[r2SCAN+rVV10] Ti3BeP2 (Pnma, orthorhombic): bulk modulus = 167 GPa
[r²SCAN] FeRh7 (P4_332, cubic): bulk modulus = 262 GPa
[r²SCAN] ZnHf6N4 (Cmcm, orthorhombic): bulk modulus = 214 GPa
[r²SCAN] Gd4N2S3 (C2/m): bulk modulus = 79 GPa